Crystal & Symmetry & Case & Theory & Average DOS within approximately ±0.4 eV of the Fermi level [states/eV per atom] \\
\hline
Si₂CGe & P3m1 & As substituting for C, substitution level 1/9 & PBEsol & 0.223 \\
Sn₂Au₄K & I4/mcm & La substituting for K, substitution level 1/4 & PBE & 0.369 \\